{"compound": "Al2Pt3Nb", "space_group": "P4/mmm", "system": "(110) face, film 8.0 angstroms in thickness", "method": "DFT-r2SCAN", "surface energy [J/m2]": 1.84}
{"compound": "Sb6SeTe8", "space_group": "C2/m", "system": "2D form, 2L", "method": "HISS", "calculated smallest direct gap [eV]": 0.871, "hole mass (harmonic mean over directions) [m_e]": 0.794}
{"compound": "Al3PtY4", "space_group": "Pmm2", "system": "neutral Y vacancy (VY) (next to 6 Al and 1 Pt), supercell of 32 atoms", "method": "r2SCAN+SOC", "density of states within about 0.4 eV of the Fermi level [states/eV per atom]": 0.756}
{"compound": "InTlSr2I6", "space_group": "R3", "system": "neutral Sr vacancy (VSr) (site 1 of 2), 30-atom supercell, referenced to the pure elements", "method": "DFT (LDA)", "remark": "doubtful: it includes the strain energy of another functional's geometry", "defect formation energy [eV]": 4.94}
{"compound": "K2BC3N3", "space_group": "Fdd2", "system": "(010) face, film 6.6 angstroms in thickness", "method": "DFT-PBEsol", "surface energy [J/m2]": 0.19}
{"compound": "Fe2Zr3Si3", "space_group": "Cmcm", "system": "Sn dopant on a Si site (SnSi) (next to 2 Fe and 7 Zr), sublattice concentration 1/18", "method": "r2SCAN+SOC", "remark": "doubtful: it includes the strain energy of another functional's geometry", "substitution energy [eV]": 1.22}
{"compound": "PdTeI", "space_group": "P4_2/mmc", "system": "Br dopant on a Te site (BrTe), sublattice concentration 1/8", "method": "r2SCAN+SOC", "density of states within about 0.4 eV of the Fermi level [states/eV per atom]": 0.451}
{"compound": "ZnRuBaP", "system": "(100) slab, thickness ≈ 8 Å, indices referred to the ordered cell", "method": "TASK", "density of states within about 0.2 eV of the Fermi level [states/eV per atom]": 0.424}
{"compound": "Ag2BaGeS4", "space_group": "I-42m", "method": "SevenNet-l3i5 (machine-learned potential)", "energy of formation [eV/atom]": -0.79}
{"compound": "SnNbHfS6", "space_group": "P312", "system": "2D form, number of layers: 1", "method": "PET-OMat-S (machine-learned potential)", "remark": "doubtful: it includes the strain energy of another functional's geometry", "energy of formation [eV/atom]": -0.92}
{"compound": "PdMnSrAs2", "space_group": "I-4m2", "method": "DFT-PBEsol", "energy of formation [eV/atom]": -0.66}
{"compound": "Al3RhSc3Si2", "space_group": "P-62m", "system": "(10-10) face, film 22.8 angstroms in thickness", "method": "DFT-r2SCAN", "density of states within about 0.2 eV of the Fermi level [states/eV per atom]": 0.346}